Formula & Symmetry & Functional & net magnetization [μB per atom] \\
\hline
CeWO$_4$Cl & Pc & PBE+D3 & 0.1 \\